* potassium tetrafluoroaurate(III) (C2/m, No. 12): r²SCAN net moment 0.00 μB per atom
* YAcPtS3 (Cmcm): HSE calculated band gap 1.39 eV
* Cs<sub>2</sub>CuTaSe<sub>4</sub> (C2, No. 5): r2SCAN+rVV10 volume 32.9 Å³ per atom
* HfZrTi<sub>2</sub>Al<sub>2</sub> (P-6m2, No. 187): r²SCAN density 6.34 g/cm³, energy above competing phases 35 meV/atom, cohesive energy 5.12 eV/atom, states at Fermi level 0.89 per eV per atom